Simulation summary

Task: estimate the r2SCAN result for BaSi6 in Cmcm, orthorhombic.
Answer: lightness in the CIE L*a*b* color space 72, colour parameter a* -1, b* coordinate in CIELAB colour space -9 and chroma (C*_ab) 9